When Al8Au5Y2Si2 (Cmmm, no. 65) is calculated with r2SCAN meta-GGA, the ε_2^inter(3 eV) is 14 and the ε_2^inter(5 eV) is 7.1. We ran r2SCAN meta-GGA on Zn2Rh2Si (P4/mbm, no. 127) and found that its ε_2^inter(0.5 eV) is 20, its ε_2^inter(0.75 eV) is 14, its ε_2^inter(1 eV) is 10, its ε_2^inter(1.25 eV) is 5.2, its ε_2^inter(1.5 eV) is 5.1 and its ε_2^inter(2 eV) is 13.